V_N near the Si2N2O/Si(001) interface (z = 1.7 Å into a-Si2N2O (z = 0 at interface 2), bonding neighbors: 3 Si) was studied in HSE06 (remark: one site in one model; a nearby site is lower; a lower state of another sort isn't counted; this method missed its lab check), where its effective U for charge state 0 equals 0.36 eV.
Within HISS, a silicon dangling bond back-bonded to three carbon atoms near the interface of SiO2 on the polar basal faces of 4H-SiC (model #2) (0.8 Å deep in 4H-SiC, interface 1, Si-face (0001) 4H-SiC/SiO2) (remark: one site in one model; the same calculation in HSE06 failed its lab check) is found to have an effective U for charge state 0 of 1.36 eV.
Within r2SCAN, O interstitial in amorphous InGaZnO4 (site forming a peroxide in charge state 0, one O bonded to Ga (1.94 Å) and In (2.21 Å), the other to In (2.10 Å) and Zn (2.17 Å)) (remark: a learned potential made the glass; not checked against measurements, and a related check on crystals missed; a single hole may be bound too weakly; one site in one model) is found to have an effective correlation energy U_eff of 0.37 eV.
a peroxide defect formed by hole self-trapping (charge state +2) in amorphous In-Ga-Zn-O (In:Ga:Zn = 3:1:1) (in the few-Å vicinity of a VBM O atom, initially threefold coordinated (Zn 1.88 Å, Zn 1.97 Å, In 2.09 Å)) was studied in r2SCAN (remark: a learned potential made the glass; not checked against measurements, and a related check on crystals missed; a single hole may be bound too weakly; one site in one model; the holes would rather be in the valence band), where its effective correlation energy U_eff equals 0.13 eV.
Within HISS, V_N near the Si3N4/Si(001) interface (z = 4.3 Å into a-Si3N4 (z = 0 at interface 2), bonding neighbors: 3 Si) (remark: one site in one model; the same calculation in HSE06 missed its lab check) is found to have an effective U for charge state 0 of 0.97 eV.
(O2)_i in amorphous In–Ga–Zn–O (In:Ga:Zn = 2:1:1) (site beside a cavity, triplet O2 when q = 0, metal-bonded through only one O, O–Zn bond length 2.49 Å) was studied in r2SCAN (remark: a learned potential made the glass; not checked against measurements, and a related check on crystals missed; one site in one model), where its effective correlation energy U_eff equals 0.33 eV.
Within HSE06 (relaxed in HSE06), N-doped amorphous Ga-Zn-O (one N_O, Ga:Zn = 5:1) (at an O position whose bonds measured 1.90 and 1.92 Å to Ga and 2.01 and 2.12 Å to Zn before the defect was created) (remark: a learned potential made the glass; not checked against measurements, and a related check on crystals missed; one site in one model) is found to have an effective correlation energy U_eff of -0.39 eV.
an In dangling bond (back-bonded to two P and one O) near the Al2O3/In-terminated InP(001) interface (0.4 Å beneath interface 1 in InP, upper cation-terminated (001) InP–Al2O3 interface) was studied in HISS (remark: one site in one model; includes a wider rearrangement of the stack; the same calculation in HSE06 failed its lab check on Si and SiC), where its effective U for charge state 0 equals 0.23 eV.
Within HSE06, the nitrogen dangling bond with two N–Si back bonds near the interface between SiO2 and Si3N4 (6.0 Å into the a-Si3N4 from interface 2) (remark: one site in one model; this method missed its lab check) is found to have an effective U for charge state 0 of 1.19 eV.
Within r2SCAN, interstitial H near the interface of Si3N4 on the polar faces of GaN (0.0 Å into the amorphous Si3N4 from interface 2, the N face, (000-1), of GaN against Si3N4, bonded to 1 N at charge +1, bonded to 1 N at charge -1) (remark: one site in one model; the defect moves or rebonds away from this site; the H stays a proton, with its electrons on the stack's own atoms; the same calculation in HSE06 missed its lab check) is found to have an effective U for charge state 0 of -2.40 eV.
Within TASK, near-interfacial O_i defect in an a-SiO2/a-InGaZnO4 stack (1.6 Å from interface 2 in a-SiO2, bonded to 2 O for q = +2 and to 2 Si for q = -2) (remark: one site in one model; not converged with the cell's size; its depth differs with its charge; the same calculation in HSE06 missed its lab check) is found to have an effective U for charge state +1 of 0.59 eV.
an As vacancy near the Al2O3/cation-terminated In0.5Ga0.5As(001) interface (cation-terminated In0.5Ga0.5As(001)/Al2O3, lower face, interface 2, 7.9 Å inside the In0.5Ga0.5As, 2 Ga + 2 In site coordination) was studied in TASK (remark: one site in one model; the defect moves or rebonds away from this site; includes a wider rearrangement of the stack; not converged with the cell's size; the same calculation in HSE06 missed its lab check), where its effective U for charge state -2 equals -0.04 eV.
Within HSE06, N on O's site in amorphous In-Ga-Zn oxide (In:Ga:Zn = 2:3:1) (at an O site originally bonded to Ga at 1.83 Å, Ga at 1.87 Å, In at 2.16 Å) (remark: a learned potential made the glass; not checked against measurements, and a related check on crystals missed; a single hole may be bound too weakly; one site in one model) is found to have an effective correlation energy U_eff of -0.19 eV.
Within HSE06 (relaxed in HSE06), interstitial O in amorphous In-Ga oxide (In:Ga = 1:5) (at a site where it rests at charge 0 as a peroxide ion, with O bonded to Ga at 1.91 Å, Ga at 2.07 Å, and O bonded to Ga at 1.98 Å, Ga at 2.29 Å) (remark: a learned potential made the glass; not checked against measurements, and a related check on crystals missed; one site in one model) is found to have an effective correlation energy U_eff of -0.55 eV.
Within r2SCAN, one N atom replacing one O atom in amorphous In-Ga-Zn oxide (In:Ga:Zn atomic ratio 3:1:2) (in place of an O atom that was bonded to four In atoms at 2.10, 2.18, 2.21 and 2.27 Å) (remark: a learned potential made the glass; not checked against measurements, and a related check on crystals missed; a single hole may be bound too weakly; one site in one model; includes a lasting rearrangement of the glass) is found to have an effective correlation energy U_eff of 0.06 eV.
Within HISS, one N atom replacing one O atom in amorphous In-Ga-Zn oxide (In:Ga:Zn atomic ratio 1:1:2) (O site, d(O–Zn) = 1.96, 1.97, 2.12 Å and d(O–In) = 2.17 Å in the defect-free cell) (remark: a learned potential made the glass; not checked against measurements, and a related check on crystals missed; a single hole may be bound too weakly; one site in one model) is found to have an effective correlation energy U_eff of 1.35 eV.
Within DD-PBE0, an interstitially incorporated O2 molecule in amorphous gallium-zinc oxide (Ga:Zn molar ratio of 2:1) (void-adjacent site where it sits as triplet O2 in charge state 0, neither O bonded to a metal) (remark: a learned potential made the glass; not checked against measurements, and a related check on crystals missed; one site in one model) is found to have an effective correlation energy U_eff of -0.16 eV.
interstitial O in non-crystalline Ga-Zn oxide of metal ratio Ga:Zn = 1:5 (at the position where it settles into a peroxide moiety at charge 0, one O bridging Zn atoms at 2.03 and 2.04 Å, the other bridging Zn atoms at 1.90 and 2.16 Å) was studied in HSE06 (remark: a learned potential made the glass; not checked against measurements, and a related check on crystals missed; a single hole may be bound too weakly; one site in one model), where its effective correlation energy U_eff equals -0.19 eV.
N-doped amorphous In-Zn-O (one N_O, In:Zn = 1:3) (oxygen position formerly bound to three zinc atoms at 1.93, 1.96 and 2.19 Å and one indium atom at 2.17 Å) was studied in HISS (remark: a learned potential made the glass; not checked against measurements, and a related check on crystals missed; a single hole may be bound too weakly; one site in one model), where its effective correlation energy U_eff equals 0.15 eV.
Within r2SCAN, near-interfacial O_i defect in an a-Al2O3/a-InGaZnO4 stack (5.3 Å into the amorphous InGaZnO4 from interface 2, bonded to 1 Ga + 1 O + 1 Zn at charge +2, bonded to 1 Ga + 2 In at charge -2) (remark: one site in one model; the same calculation in HSE06 missed its lab check) is found to have an effective U for charge state 0 of 0.49 eV.
Within HISS, an O vacancy near the interface of SiO2 on Si0.5Ge0.5(001) strained to Si (0.7 Å into the amorphous SiO2 from interface 2, at a site bonded to 2 Si) (remark: one site in one model; includes a wider rearrangement of the stack; the carrier is trapped on other atoms nearby; the same calculation in HSE06 missed its lab check) is found to have an effective U for charge state 0 of 4.40 eV.
Within DD-PBE0, N-doped amorphous In-Ga-O (one N_O, In:Ga = 1:2) (per-site values, averaged) (remark: a learned potential made the glass; not checked against measurements, and a related check on crystals missed; a single hole may be bound too weakly) is found to have an effective correlation energy U_eff of -0.15 eV.
Within TASK, interstitial H near the interface of SiO2 on Si0.75Ge0.25(001) strained to Si (5.6 Å into the amorphous SiO2 from interface 1, bonded to 1 O at charge +1, bonded to 1 Si at charge -1) (remark: one site in one model; its depth differs with its charge; the same calculation in HSE06 missed its lab check) is found to have an effective U for charge state 0 of -1.46 eV.
interstitial O in non-crystalline In-Ga oxide of metal ratio In:Ga = 3:1 (site forming a peroxide in charge state 0, one O bonded to Ga (2.07 Å) and two In (2.25 and 2.61 Å), the other to two In (2.05 and 2.19 Å)) was studied in HSE06 (remark: a learned potential made the glass; not checked against measurements, and a related check on crystals missed; a single hole may be bound too weakly; one site in one model), where its effective correlation energy U_eff equals -0.34 eV.